DFT results

trigonal GaAl2N3 (P3m1)
functional: r²SCAN
ion-clamped dielectric constant (r²SCAN): 4.57

orthorhombic Zn2Be2Se3S (Pmn21)
functional: r²SCAN
ion-clamped dielectric constant (r²SCAN): 5.78

tetragonal LiBa2Th2ONF8 (I-4m2)
functional: r²SCAN
ion-clamped dielectric constant (r²SCAN): 3.22

Sc4Se3SCl4 (Pm)
functional: r²SCAN
ion-clamped dielectric constant (r²SCAN): 4.74

InSiSe3 (P-31m)
functional: r²SCAN
ion-clamped dielectric constant (r²SCAN): 7.68

Na8Mg9Al6SiP16 (P1)
functional: r²SCAN
ion-clamped dielectric constant (r²SCAN): 6.28

monoclinic Hg2CdZnS4 (P2)
functional: r²SCAN
ion-clamped dielectric constant (r²SCAN): 7.60

GaO (Pbca)
functional: r²SCAN
ion-clamped dielectric constant (r²SCAN): 4.27

alpha-cadmium indium selenide
functional: r²SCAN
ion-clamped dielectric constant (r²SCAN): 6.69

trigonal Dy4Be3Al3As9 (P-3m1)
functional: r²SCAN
ion-clamped dielectric constant (r²SCAN): 12.17

triclinic KGaAs2O7 (P-1)
functional: r²SCAN
ion-clamped dielectric constant (r²SCAN): 2.92

hexagonal indium(II) sulfide (InS) (P-6m2)
functional: r²SCAN
ion-clamped dielectric constant (r²SCAN): 6.44

tetragonal Zn2SF2 (P42/nmc)
functional: r²SCAN
ion-clamped dielectric constant (r²SCAN): 3.76

Sr2CaAl2N4 (C2/c)
functional: r²SCAN
ion-clamped dielectric constant (r²SCAN): 5.14

orthorhombic La2SiO4Te (Pbcm)
functional: r²SCAN
ion-clamped dielectric constant (r²SCAN): 5.53

rhombohedral KNa2Cu3P2 (R-3m)
functional: r²SCAN
ion-clamped dielectric constant (r²SCAN): 9.99